Computed values

A Zn atom (bonded to 4 O; 2.97 Å from the defect) at an O vacancy (charge +2; the missing O was bonded to 2 Ga and 1 Zn; nearest metals Ga at 1.8 Å, Ga at 2.0 Å, Zn at 2.3 Å, Zn at 3.0 Å and Zn at 3.7 Å) in InGaZnO4 (amorphous, low density, 5.24 g/cm³) was studied in r²SCAN (remark: such values missed their lab check; a learned potential made the glass; includes a lasting rearrangement of the glass), where its zinc-67 quadrupolar coupling C_Q equals 42.6 MHz and its EFG asymmetry parameter η equals 0.77.
A surface O atom (bonded to Si, and to Si of the adsorbate; 0.3 Å below the adsorbate-free surface's top heavy atom; one of 2 alike) beside the adsorbed product of the step O-H* + O-Si(nPr)(OMe)2* → (O)2Si(nPr)(OMe)* + MeOH (earlier: Si(nPr)(OMe)3 binds at O-H and loses OMe as MeOH) on amorphous SiO2 with 4.1 OH per nm² (coverage 0.69 per nm²) was studied in HSE06 ΔSCF on r2SCAN+rVV10 geometries (remark: its lab check passed, but had no case like this; one small patch, and a learned potential made the glass; the surface is metastable, as it has a lower form; the product may have lower forms), where its O 1s core ionization energy (relative to the vacuum level of the surface with no adsorbate, calibrated using one experimental peak) equals 538.16 eV and its ΔE_B(O 1s) relative to the substrate line equals -0.01 eV.
the gas-phase reaction Pd(Me-amd)2 + H2O → Pd(OH)(Me-amd) + HMe-amd (Me-amd: N,N'-dimethylacetamidinato) was studied in r2SCAN-D4//PBE0-D3(BJ) (remark: not checked against measurements), where its molar enthalpy of reaction, Δ_rH_m, at 298 K equals 129.5 kJ/mol.
An N atom (bonded to 2 C and Sn; accepting an H bond from O) of intact adsorbed Sn(NMe2)4 on amorphous HfO2 with 6.7 OH per nm² (coverage 0.84 per nm²) was studied in r2SCAN+rVV10 (remark: one small patch, and a learned potential made the glass; at best metastable, as a reacted form is lower; a bond of the surface opens), where its minimum N–C bond length equals 1.46 Å, its maximum bond distance r_max(N–C) equals 1.47 Å, its d(N–Sn) equals 2.11 Å, its H···A distance as acceptor A in O–H···A equals 1.53 Å and its height relative to the topmost heavy atom of the surface before adsorption equals 0.9 Å.
A Si atom (bonded to 3 Si at 2.33 to 2.37 Å and 1 Ge at 2.43 Å; 2.8 Å into the Si0.75Ge0.25 from the interface) in a stack of nitrided SiO2 on Si0.75Ge0.25(110) strained to Si was studied in PBEsol ΔSCF on HSE06 geometries (remark: atoms' shifts narrowly missed their lab check; one small model of the interface; the frozen core made Si's shifts 12% too large in test molecules), where its Si 2p XPS peak shift toward higher binding energy from the average position inside the Si0.75Ge0.25 equals -0.04 eV, its initial-state shift ΔE_B of the Si 2p level relative to its mean in the interior of the Si0.75Ge0.25 equals -0.10 eV and its final-state term of ΔE_B(Si 2p) relative to the mean line in the Si0.75Ge0.25 interior equals 0.06 eV.
The etch step (*Si)SiBr3 → *SiBr + SiBr2(g) (SiBr2 leaving) on Si(111), with one H on each top Si atom (1.15 nm² cell) was studied in transition-state theory on ωB97M-V//r2SCAN+rVV10 (remark: r2SCAN+rVV10 missed its lab check on barriers), where its log10[k(25 °C)/s⁻¹] for crossing the barrier equals -16.3, its log10[k(250 °C)/s⁻¹] for crossing the barrier equals -3.7 and its log10[k(600 °C)/s⁻¹] for crossing the barrier equals 3.0.
Within RPBE//rev-vdW-DF2, AlB2-type niobium diboride (P6/mmm) (remark: not checked against measurements) is found to have a formation free energy at 200 °C including harmonic vibrational contributions of -0.715 eV/atom, a formation free energy at 300 °C including harmonic vibrational contributions of -0.713 eV/atom and a formation free energy at 400 °C including harmonic vibrational contributions of -0.712 eV/atom.
The reaction butanal → C4H7O* + H* (by C-H scission, on the surface's metal atoms) on bare TiN(100) (1.16 nm² cell, gas at 10 Pa) was studied in transition-state theory on r2SCAN+rVV10 (remark: this method missed its lab check on sticking probabilities; assumes that the H is carried off), where its log10 of the net rate per site in s⁻¹ at 150 °C, ignoring competing reactions equals 1.4, its log10 of the net rate per site in s⁻¹ at 250 °C, ignoring competing reactions equals 3.6, its log10 of the net rate per site in s⁻¹ at 350 °C, ignoring competing reactions equals 3.4 and its log10 of the net rate per site in s⁻¹ at 450 °C, ignoring competing reactions equals 2.9.
the carbon-depositing step CH3C* → CH3* + C* on silicon-terminated CoSi2(111) was studied in harmonic transition-state theory on rev-vdW-DF2 (remark: this method missed its lab check on barriers; the surface itself rearranges), where its log10 k_f(200 °C) in s⁻¹ equals -8.3, its log10 k_f(300 °C) in s⁻¹ equals -4.7, its log10 k_f(400 °C) in s⁻¹ equals -2.1 and its common logarithm of the rate constant of the back reaction in s⁻¹ per site, at 300 °C and unit coverages equals 0.1.
Within LDA, Cd-substituted m-phase Hf0.5Zr0.5O2 (P21/c) with a Cd cation fraction of 6.25% and a compensating O-vacancy fraction of 3.12% (zero pressure, one Hf15Zr15Cd2O62 SQS) (remark: not checked against measurements) is found to have a pseudocubic short-axis length of 5.077 Å, an intermediate pseudo-cubic cell parameter of 5.167 Å and a longest cell edge in the pseudocubic setting of 5.246 Å.
Within ωB97M-V without VV10//ωB97X-D3(BJ), gaseous InMe2(AsH3) (name: (arsine)dimethylindium) is found to have a μ_tot of 2.51 D.
A Zn atom (bonded to 4 O; 3.69 Å from the defect) at interstitial H (charge -1; as a hydroxyl; nearest metals Zn at 2.4 Å, Zn at 2.5 Å, Ga at 2.8 Å, Ga at 2.9 Å and Zn at 2.9 Å) in a-In–Ga–Zn–O with cation ratio In:Ga:Zn = 1:3:6 was studied in LAK on r2SCAN geometries (remark: such values missed their lab check; a learned potential made the glass; it may ionize in a larger cell; metals trap two of the electrons, and in HSE06 such forms are almost never as stable as charge +1; the sign means little, as η is near 1), where its zinc-67 quadrupolar coupling C_Q equals 17.3 MHz.